r2SCAN run on FeInGaO4 (Imma), neutral Ga vacancy, 28-atom cell finished: average DOS within approximately ±0.4 eV of the Fermi level = 0.198 states/eV per atom, spin polarization around the Fermi energy = -99.12 %, net magnetic moment of the simulation cell (spin only) = 19 μB, highest spin moment of any atom = 3.951 μB